{"compound": "cubic spinel ZnIn2O4", "system": "vacancy on the O sublattice, in the growth that favours it most", "method": "r2SCAN with HSE06 band edges", "remark": "further charges may be stable", "formation energy with Fermi level at valence band top (charge +2) [eV]": -3.55, "formation energy with Fermi level at valence band top (charge +1) [eV]": -1.32, "formation energy with Fermi level at valence band top (charge 0) [eV]": 1.23}
{"compound": "CuAl0.367Sc0.633O2", "space_group": "R-3m", "system": "disordered solid solution", "method": "HSE06 hybrid DFT", "calculated band gap [eV]": 3.54}
{"compound": "Cu6Zn3Sn3Se4S8", "space_group": "Cm", "system": "Sb incorporated on the Sn sublattice, site 2a at 0.0 0 0.51, in the growth that favours it most", "method": "r2SCAN with HSE06 band edges", "formation energy with Fermi level in mid gap [eV]": 0.85}
{"compound": "ZnGa2GeN4", "space_group": "I-42m", "system": "Ga vacancy", "method": "r2SCAN with HSE06 band edges", "transition level above valence band (+3/+2) [eV]": 0.42, "transition level below conduction band (+3/+2) [eV]": 2.57, "transition level above valence band (0/-1) [eV]": 1.55, "transition level below conduction band (0/-1) [eV]": 1.44, "transition level above valence band (-2/-3) [eV]": 2.41, "transition level below conduction band (-2/-3) [eV]": 0.58}